Calculated properties

Q: What does DFT (PBEsol) give for CuGe2As3 (space group Cc, #9) (remark: without LO-TO splitting)?
A: The highest Γ-point phonon frequency is 271 cm⁻¹.

Q: What does HSE06 hybrid DFT give for the (110) surface plane of Sr3Al2Ge4 (space group C2/m, #12) (3.9 Å film)?
A: The valence band maximum below the vacuum level is 3.03 eV.

Task: estimate the vdW-DF result for the (100) surface of ScMnPt2 (space group I4/mmm) (8.2 Å film).
Answer: average DOS within approximately ±0.2 eV of the Fermi level 0.680 states/eV per atom, spin polarization near the Fermi level -13.01 % and largest local magnetic moment (spin contribution) 4.375 Bohr magnetons

Q: What does DFT (PBEsol) give for the (001) surface plane of Pd2Al (space group Pnma, #62) (3.9 Å film)?
A: The E_vac − E_F is 4.59 eV.

Task: estimate the HISS+SOC result for the (100) surface plane of RbNaZnS2 (space group C2/c, #15) (10.1 Å film).
Answer: valence band maximum below the vacuum level 5.83 eV

Task: estimate the DFT (PBEsol) result for the (101) surface of Mg2Sc2Ir4B (space group I4/mmm) (4.7 Å film).
Answer: surface energy 1.73 J m-2

Q: What does HSE06+D3 give for an atomically thin sheet of ZrP2O6F2 (space group P-3m1, #164) (1 layer)?
A: The valence band maximum below the vacuum level is 9.23 eV.

Q: What does r2SCAN meta-GGA give for HfTi5C3 (space group C2/m, #12)?
A: The average DOS within approximately ±0.4 eV of the Fermi level is 0.603 states/eV per atom.

Q: What does r2SCAN meta-GGA give for Ca3In4Ge2 (space group P31m, #157)?
A: The a is 7.610 Å and the unit-cell edge length c is 4.539 Å.

Task: estimate the DFT (PBEsol) result for the (10-10) surface plane of IrCo4Pt (space group P-3m1, #164) (6.8 Å film).
Answer: surface energy 2.63 J m-2

Q: What does PET-OMAD-S (machine-learned potential) give for Zr3RuLiZn (space group I4/mmm, #139)?
A: The bulk elastic modulus is 106 GPa.

Task: estimate the DFT (PBEsol) result for a neutral Ni-on-Zn antisite defect (NiZn) in Ni6Zn2C (space group Fm-3m, #225) (36-atom cell).
Answer: average DOS within approximately ±0.4 eV of the Fermi level 0.691 states/eV per atom, spin polarization near the Fermi level -11.21 %, net spin magnetisation per cell 1.207 Bohr magnetons and largest local magnetic moment (spin contribution) 0.613 Bohr magnetons

Q: What does r2SCAN meta-GGA give for the (110) surface of NbNi4Al5 (space group P4/mmm) (8.1 Å film)?
A: The calculated bandgap energy is 0.00 eV.

Task: estimate the HSE06 hybrid DFT result for the (110) surface of FePd2Au (space group P4/mmm) (7.8 Å film) (remark: doubtful: the run may have ended in a false, metastable or unconverged electronic or spin state).
Answer: total magnetic moment per atom 1.01 μB/atom

Q: What does PBEsol+DMFT give for the (110) surface plane of Ir2CoPt (space group P4mm, #99) (3.8 Å film)?
A: The calculated bandgap energy is 0.00 eV.

Task: estimate the HSE06 hybrid DFT result for the (10-10) surface plane of RhPd (space group P-3m1, #164) (9.4 Å film).
Answer: average DOS within approximately ±0.2 eV of the Fermi level 0.890 states/eV per atom